Simulation summary

ThPbBr6 [P-31c] by PBEsol → effective mass of electrons 1.04 m₀
H4MnO2Br2 [C2/m], neutral H vacancy, 36-atom cell by r²SCAN (remark: not the ground state) → total spin moment ms of the cell 19 Bohr magnetons, maximum spin magnetic moment on a single atom 4.533 Bohr magnetons
trigonal Cd2Hg3ZnSe6 [P3m1, No. 156], neutral V_Hg defect (site 2 of 3), 36-atom supercell, referenced to the pure elements by r²SCAN → defect formation enthalpy ΔHf 2.2 eV
monoclinic PbSnS2(010) slab [C2/m, No. 12], 4.1 Å thick film by HSE06 → valence band maximum below the vacuum level 5.2 eV
Rb2PdH2 [I4/mmm], (001) surface, 12.7 Å film by HISS → computed band-gap energy 1.8 eV
Mg6La2Ge3 [P-62m] by r²SCAN → enthalpy of formation -0.5 eV per atom
tetragonal Zr2N2O(101) slab [I4/mmm, No. 139], 3.8 Å thick film by GAM → CBM depth below vacuum 2.2 eV
trigonal TeAs2 [P-3m1, No. 164], neutral V_As defect (site 1 of 3), 63-site supercell, μ_Te at the Te-rich limit by LDA (remark: doubtful) → defect formation enthalpy ΔHf 1.5 eV